Calculated properties

| Compound | Symmetry | Method | Cell volume per atom [Å³ per atom] |
|---|---|---|---|
| MgPdTe | Pnma | r²SCAN | 21.4 |